First-principles data

1. interface between ScB12 and 4H-SiC(0001): r2SCAN with HSE06 band edges (remark: this method failed its lab check) electron barrier 0.71 eV, hole barrier 2.42 eV
2. Pnma LaLuO3(100) on Pnma Sb2Se3(100): r2SCAN+rVV10 with HSE06 band edges valence offset (film less substrate) -1.52 eV, conduction offset (film less substrate) 3.69 eV